{"compound": "NbCoSi", "space_group": "F-43m", "system": "on the lattice of VCoSi", "method": "DD-RSH-CAM", "calculated minimum direct band gap [eV]": 1.446, "largest local magnetic moment (spin contribution) [μB]": 0.000}
{"compound": "ScCuOS", "space_group": "P4/nmm", "system": "at 5 GPa", "method": "r2SCAN+SOC", "calculated minimum direct band gap [eV]": 2.054}
{"compound": "FrK2F3", "space_group": "P-3m1", "system": "+2.4% [0001] uniaxial strain, lateral dimensions fixed", "method": "DFT (r2SCAN)", "calculated minimum direct band gap [eV]": 5.977}
{"compound": "LiAg4F5", "space_group": "I4/m", "method": "r2SCANh", "calculated minimum direct band gap [eV]": 1.572}
{"compound": "Cd5SSe4", "space_group": "I-4", "method": "hybrid DFT (HSE06)", "calculated minimum direct band gap [eV]": 1.613}
{"compound": "wurtzite GaN", "space_group": "P63mc", "system": "+4.5% shear strain between [11-20] and [1-100]", "lab value": "unstrained GaN (hexagonal, P63mc): band gap = 3.45 eV", "method": "hybrid DFT (HSE06)", "calculated minimum direct band gap [eV]": 3.055}
{"compound": "MgCd2S2Te", "space_group": "P3m1", "system": "+4.5% biaxial strain in the (0001) plane, other dimensions held", "method": "hybrid DFT (HSE06)", "calculated minimum direct band gap [eV]": 1.114, "strain-induced change in total energy [meV/atom]": 36.41, "avg. in-plane stress (+ = tension) [GPa]": 4.251}
{"compound": "Ca2BiBr", "space_group": "R-3m", "method": "DFT (PBEsol)", "calculated minimum direct band gap [eV]": 0.507}